KSbS₂(001) surface in #15, 8.8 Å film by DFT-PBEsol => electron affinity (EA) 3.39 eV
FeNiB in #69 by DFT-PBEsol => atomic volume 8.6 Å³ per atom
Ga2NAs in P3m1 by MACE-MPA-0 (machine-learned potential) => E_form -0.13 eV atom⁻¹
trigonal Se, neutral Seᵢ defect, 27-atom cell by DFT-PBEsol => largest displacement of a host atom 1.148 Å